Calculated properties

r2SCAN run on FeSi-type RuSi in P213 (remark: without LO-TO splitting) finished: ω_max(Γ) = 447 cm^-1
r²SCAN+D4 run on B2 Ba1 Ca1 O6 Sr1 in Cm (remark: doubtful) finished: reciprocal of the direction-averaged inverse hole effective mass = 1.784 mₑ
DSH run on Ag1 C2 K1 in P42/mmc finished: calculated minimum direct band gap = 5.584 eV
r²SCAN+D4 run on Ca2 O1 Te1 in P4/nmm finished: V/N = 22.7 A^3/atom